With rev-vdW-DF2 on r2SCAN+rVV10 geometries, we obtain for the reaction Si-O + HBr → Si-Br + H-O of one molecule with one Si-O bond in organosilicate glass (SiCOH) with two methyl groups to three Si (modelled as Si27C18O45H54) (at the bond with the lowest transition state found) (remark: barely checked against measurements; the glass is a bond-switching model; probably about 0.2 eV too low, to judge by coupled cluster on molecules) an activation energy Ea from the lowest-energy pre-reaction state at the bond of 0.78 eV. With optB88-vdW//rev-vdW-DF2, we obtain for the reaction C2H5* + O* → C2H4* + OH* on Ir(111) (remark: not checked against measurements) a reaction energy at infinite separation of the adsorbed species of 0.00 eV. Calculations on the gas-phase DEA channel RuF2(OH) + e⁻ → RuF2⁻ + OH with B2GP-PLYP-D3(BJ)//ωB97X-D3(BJ) (remark: not checked against measurements) yield a thermodynamic energy threshold E_thr at 0 K of 0.40 eV. Calculations on CF3CCHC(CF2)O* on Al-terminated θ-CuAl2(001) with rev-vdW-DF2 (remark: this method missed its lab check) yield a ΔEf [H2O(g)/CH4(g)/HF(g)/H2(g) reference] of 6.88 eV. Calculations on the reaction OMe* → H2C=O* + H* (ligand's decomposition on a metal; following MeOH → OMe* + H) on Mo(110) clean surface (in-plane supercell area 1.12 nm²) with transition-state theory on RPBE//r2SCAN+rVV10 yield a log10(k/s⁻¹) at 100 °C of 1.8, a log10(k/s⁻¹) at 200 °C of 4.1, a log10(k/s⁻¹) at 300 °C of 5.6 and a log10(k/s⁻¹) at 400 °C of 6.7. Calculations on the reaction Mo(MeCp)(CO)2(NO) → O* + C8H7MoNO2* (Mo(MeCp)(CO)2(NO) = dicarbonyl(methylcyclopentadienyl)(nitrosyl)molybdenum) at a full inhibitor layer of acetylacetone (enol) (bound by Hacac → C5H7O2* + ½ H2; 2.7 per nm²), less one molecule per cell, on clean W(110) surface (in-plane cell area 1.48 nm²) with rev-vdW-DF2//r2SCAN+rVV10 (remark: not checked against measurements) yield a ΔE, separated reactants → adsorbed products of -8.70 eV. Calculations on an O atom (bonded to 2 In and 1 Ga; 3.49 Å from the defect) at an O vacancy holding one H (charge -1; as H on metal; the missing O was bonded to 3 In and 1 Ga; nearest metals In at 1.6 Å, In at 1.8 Å, In at 2.2 Å, Zn at 3.5 Å and Ga at 3.6 Å) in non-crystalline InGaZnO4 with DFT (r2SCAN) (remark: such values missed their lab check; a learned potential made the glass; metals trap two of the electrons, and in HSE06 such forms are almost never as stable as charge +1) yield a ¹⁷O quadrupole coupling C_Q (eQV_zz/h) of 5.13 MHz and an asymmetry ηQ of the quadrupole coupling tensor of 0.45. With DFT-PBEsol, we obtain for the band of the antisymmetric N-H stretch of NH2 bonded to Si (one mode per cell) at the reacting site before the step N-HfCl3* + NH3 → N-HfCl2(NH2)* + HCl (earlier: HfCl4 binds at N-H and loses Cl as HCl) on β-Si3N4(0001) functionalized with NH2 at 6.0/nm² and NH at 6.0/nm² (1.5 nm² per periodic cell) a ⟨d⟩ of the stretching bonds of 1.019 Å. Calculations on the gas-phase dissociation GaMe2(Me-amd) → GaMe2 + Me-amd (Me-amd: N,N'-dimethylacetamidinato) with PBE0-D3(BJ)//ωB97X-D3(BJ) (remark: not checked against measurements) yield a BDE at 0 K of 4.04 eV. With r2SCAN+rVV10, we obtain for hexamethyldisilazane adsorbed on bare Ru(0001) (1.01 nm² cell) a molecular adsorption energy (negative if bound) of -1.06 eV. Calculations on Ag at the Si position in 4H-carborundum (Wyckoff 2b site, 4-fold coordinated by C, mean neighbour distance 1.89 Å) with r2SCAN with HSE06 band edges (remark: less sure for a partly filled d or f shell; an unsure finite-size correction; the host's gap may be too narrow) yield a (-2/-3) CTL above the VBM of 2.69 eV and a (-2/-3) CTL below the CBM of 0.45 eV. Calculations on Ir–OAc bond cleavage in gas-phase Ir(OAc) with ωB97M-V//ωB97X-D3(BJ) (remark: not checked against measurements; a ground state's spin is unsure) yield a BDE at 0 K of 3.27 eV.